DFT results

At the r²SCAN level, Zn4HfN4 (P1) shows a calculated band-gap energy of 0.38 eV.